{"formula": "Chevrel-phase Mo3Te4", "case": "+2% strain along [0001], no Poisson relaxation", "xc": "HISS", "computed bandgap [eV]": 0.00, "observed": "unstrained Mo3Te4 (hR15, R-3): band gap = 0 eV (a metal, no gap)"}
{"formula": "tetragonal Ni3FeCa2P4", "sg": "P-4m2, tetragonal", "xc": "r2SCAN meta-GGA", "remark": "not the ground state; doubtful: it includes the strain energy of another functional's geometry", "E_form [eV atom⁻¹]": -0.82}